{"formula": "interstitial oxygen near the interface between amorphous Hf0.5Zr0.5O2 and the underlying amorphous SiO2", "case": "within amorphous Hf0.5Zr0.5O2, 1.2 Å off interface 1, attached to 3 Zr in charge state q = +1, to 3 Zr in charge state q = -2", "xc": "DFT-HSE06", "remark": "one site in one model; a metastable level; includes a wider rearrangement of the stack; the defect moves or rebonds away from this site; not converged with the cell's size; this method missed its lab check", "ε(0/-1) − E_VBM, a-Hf0.5Zr0.5O2 [eV]": 1.84, "trap level (0/-1) below EC of a-Hf0.5Zr0.5O2 [eV]": 3.46, "ε(0/-1) − E_VBM, a-SiO2 [eV]": 2.60, "trap level (0/-1) below EC of a-SiO2 [eV]": 4.87}